bare Ru(0001), reaction C3H7O* → C3H6 + O* + H* at a full inhibitor layer of isopropanol (bound by iPrOH → C3H7O* + ½ H2; 3.8 per nm²), 1.57 nm² cell by r²SCAN+rVV10 (remark: the saddle may be that of another motion) → Bader charge of the reacting Ru atom at the transition state 0.20 e, Bader charge of the reacting C atom at the transition state 0.00 e, Bader charge of the reacting O atom at the transition state -0.92 e
diamond (carbon), substitutional Zn, most favourable atomic arrangement for each defect charge by DFT-HSE06 (remark: the spin is unsure) → defect relaxation volume for q = 0 10.0 Å³, minimum dE_f/dε over defect orientations for biaxial tensile strain in the (001) plane, charge state 0 -567 meV/%, max. slope of formation energy vs. (001) biaxial tensile strain across orientational variants of the defect, charge 0 -488 meV/%, lowest slope of formation energy vs. tensile strain among defect orientations, uniaxial stress along [110], charge 0 -342 meV/%, strain derivative of the defect formation energy for uniaxial stress along [110] (tensile strain positive), charge state 0, maximum over defect orientations -219 meV/%
an isolated pair of neutral Ga and Cd atoms, lowest electronic state found, relative to the separate atoms by scalar-relativistic ωB97M-V (remark: not checked against measurements) → interaction potential at an internuclear distance of 1.3 Å 44.10 eV, interaction potential at an internuclear distance of 1.4 Å 28.89 eV, interaction potential at an internuclear distance of 1.5 Å 18.99 eV, interaction potential at an internuclear distance of 1.6 Å 12.57 eV, interaction potential at an internuclear distance of 1.8 Å 5.505 eV, interaction potential at an internuclear distance of 2 Å 2.306 eV
corundum (aluminium oxide), Al-site Fe, overall spin moment 4 μB when the defect charge is +1, 5 μB when it is 0, metastable arrangement when it is +1 by DFT-HSE06 → configuration coordinate displacement ΔQ for the +1/0 transition 1.39 amu^½ Å, peak atomic displacement for the +1/0 charge-state pair 0.13 angstrom